Calculated properties

Crystal & Symmetry & System & Method & Remark & Result \\
\hline
CuMnBiSe3 & P21/m & (010) surface, 7.8 Å film & DFT-HSE06 & not the ground state & magnetic moment per atom 0.83 μB/atom \\
TeP$_2$O$_6$F$_2$ & P$\bar{3}$ & neutral fluorine vacancy, periodic cell with 33 atoms & r2SCAN+rVV10 & - & total magnetization of the cell 1 μ_B; largest on-site spin moment 0.262 μ_B \\
Mg2LaZn2Sn2 & R-3m & (11-20) surface, 11.7 Å film & DFT-PBEsol & - & vacuum work function 3.77 eV \\
AgZn$_4$In & F$\bar{4}$3m & neutral indium vacancy, periodic cell with 24 atoms & DFT-r2SCAN & doubtful & D(E) averaged from about 0.4 eV below to about 0.4 eV above E$_F$ 0.289 states/eV per atom \\